Y₂LaN₃ (#164), substitutional oxygen on the nitrogen site (O_N) (next to 3 La and 3 Y), 1 in every 12 substituted
functional: WC
remark: doubtful: it includes the strain energy of another functional's geometry
substitution energy: -3.51 eV

rock-salt ScP (Fm-3m), neutral Sc vacancy, 32-atom cell, Sc-rich
functional: PET-OMat-S (machine-learned potential)
defect formation enthalpy ΔH_f: 6.10 eV

NiAuLi₂O₄ (#119)
functional: PW91
V/N: 10.0 Å³/atom

GeSSe, substitutional chlorine on the sulfur site (Cl_S) in a sheet, 1 in every 12 substituted
functional: DFT-PBE
remark: doubtful: it includes the strain energy of another functional's geometry
substitution energy: -1.19 eV